First-principles data

r2SCAN meta-GGA run on intermetallic Cu2Al3 (space group P-3m1, trigonal) finished: elastic constant C33 = 260.1 GPa, elastic constant C44 = 62.69 GPa, Poisson's ratio (Hill average) = 0.270, longitudinal speed of sound in a polycrystal = 6.535 km/s, transverse speed of sound in a polycrystal = 3.669 km/s, elastic Debye temperature = 498.3 K
r2SCAN meta-GGA run on rubidium cesium magnesium chloride RbCsMgCl4 (space group I4mm, tetragonal) finished: density = 3.008 g/cm³, mean distance to the nearest neighbour = 2.768 Å, lattice constant a = 5.052 Å, lattice constant c = 16.64 Å, mean distance from the Cs site to its 9 nearest neighbours = 3.533 Å
HSE06 hybrid DFT run on Al3As2InP2 (space group R3m, rhombohedral), (0001) biaxial strain, ε = -1% finished: theoretical smallest direct gap = 2.542 eV, energy relative to the unstrained cell = 2.480 meV/atom, mean in-plane stress, positive in tension = -1.753 GPa
r2SCAN meta-GGA run on NbW2S4 (space group C2/m) finished: volume = 16.6 Å³ per atom